DFT results

Compound; Space group; Case; Theory; Remark; Result
CuMg5O6; C2/m; (10-1) surface; RPBE; -; E_ad of H using RPBE -0.48 eV
orthorhombic CuMnGaS₃; C222₁, #20; -; r2SCAN+rVV10; -; "DOS effective mass of electrons m_de 0.55 m0; hole DOS mass 2.19 m0; minimum CB to CB+1 separation ΔE_min around the CBM 0.16 eV; m*_e along the lightest axis 0.52 m0; electron effective mass in the heaviest direction 1.11 m0; magnitude of the exchange splitting of the conduction band edge 0.00 eV"
(010)-oriented monoclinic Ba₄DyO(BO₃)₃ surface; Cm, #8; atoms: as cut; band alignment in G0W0 (on r2SCAN's bands); "from the mean of two faces 1.7 eV apart; 4f levels left out"; "G0W0 ionization potential 7.71 eV; electron affinity from one-shot GW 1.34 eV"
Zr6CoGa2; P-62m; (11-20) surface; DFT (r2SCAN); -; E_surf 1.68 J m-2
eta2-CuAl; -; -; r2SCAN+rVV10; -; net spin moment 0.00 μB per atom
(101̄1)-oriented rhombohedral Cu₂FeSn₃S₈ surface; R3̄m, #166; -; the study of adsorption in HSE06+D4 (starting from r2SCAN+rVV10's structures); -; E_ads of CO (HSE06+D4) -0.58 eV
(010)-oriented orthorhombic Ba(BF₄)F surface; Pmn2₁, #31; -; band alignment in G0W0 (on r2SCAN's bands); -; "E_vac − E_VBM (G0W0, lowest-energy surface) 13.21 eV; G0W0 electron affinity of the most stable surface 0.85 eV"
cubic Ni₇Pt; Fm3̄m, #225; -; DFT (r2SCAN); -; volume 11.3 Å^3/atom
tetragonal CuBe₂GaTe₄; I4̄, #82; -; r2SCAN+rVV10; -; net spin moment 0.00 μB per atom
monoclinic Sc₄C₂Br₅; C2/m, #12; -; r2SCAN+rVV10; -; "density 4.30 g cm⁻³; energy relative to competing phases 81 meV atom⁻¹; cohesive energy (E_coh) 5.10 eV atom⁻¹; density of states at the Fermi level 0.17 per eV per atom"
SrCu9Sn4; I4/mcm; (001) surface; DFT (r2SCAN); -; work function 3.41 eV
monoclinic HfTi₂N; C2/m, #12; -; DFT (r2SCAN); -; net spin moment 0.00 μB per atom